First-principles data

Compound & Case & Functional & Remark & log₁₀ of the uptake selectivity ratio, WC(0001) over SiO2, at 250 °C & log₁₀ of the uptake selectivity ratio, WC(0001) over SiO2, at 400 °C & log₁₀ of the uptake selectivity ratio, WC(0001) over SiO2, at 550 °C \\
\hline
bare WC(0001), ending in W versus amorphous SiO2 with 4.1 OH per nm² & initial uptake of MoCl5 after the inhibitor aniline (100 Pa; a layer with a one-molecule gap in each cell wherever it stays), precursor at 10 Pa & transition-state theory on r2SCAN+rVV10 (no better than guessing on published processes) & this method missed its lab check on sticking probabilities; first steps on ideal surfaces, not a film's selectivity; one patch of a glass that a learned potential made; the slab has a lower form; this approach missed its lab check on selectivity; uptake on SiO2 may be too low; uptake on WC(0001) is rough & 1 & 1.8 & 2.2 \\